DFT results

amorphous In-Zn mixed oxide with a molar In-to-Zn ratio of 1:3, Zn atom (with a share of the trapped electrons; neighbours O at 1.98, 2.06 and 2.07 Å; nearest metal Zn at 2.45 Å; 1.9 Å from the defect) at an O vacancy (charge 0; the missing O was bonded to 1 In and 3 Zn; nearest metals Zn at 1.8 Å, Zn at 1.9 Å, In at 2.2 Å, Zn at 2.8 Å and Zn at 3.4 Å) by HSE06 on r2SCAN geometries (remark: such values missed their lab check; a learned potential made the glass) → ⁶⁷Zn quadrupolar coupling constant C_Q 44.7 MHz, asymmetry parameter of the nuclear quadrupole interaction 0.15
O diffusion along the coincidence interface of Ir(111) with O-terminated α-quartz SiO2(0001), matched at 13:4 surface cells, rotated by 13.9°, SiO2 strained by -0.4% and -0.4% by PBEsol (remark: the same calculation in r2SCAN missed its lab check; an idealized interface; metastable, as the host can rebuild around the defect; may depend on the cell's width) → activation enthalpy of diffusion in the [-101] direction, including any defect formation enthalpy 1.17 eV, activation enthalpy of diffusion in the [1-21] direction, including any defect formation enthalpy 1.17 eV, minimum activation energy over directions, referenced to bulk diffusion -1.48 eV, activation energy in the easiest direction minus the bulk value, plus the segregation energy -4.53 eV
reaction Me-amd* → CH3CNCH3* + CH3N* on Al/Cu-terminated η2-CuAl(001) (axes b < c < a), Me-amd: N,N'-dimethylacetamidinate by RPBE//rev-vdW-DF2 (remark: a much lower path may exist) → reaction barrier measured from the adsorbed reactant 1.55 eV
bixbyite indium oxide, Se-on-O substitution, charge +1, spin 1/2, about C1 symmetry, nucleus: In with 6 O at 2.12 to 2.25 Å, 3.51 Å from the atom with the most spin by DD-PBE0 on HSE06 geometries (remark: this charge is never the stable one) → ¹¹⁵In nuclear quadrupole coupling constant 113 MHz, spin density integrated over the atom's Voronoi cell -0.004 electrons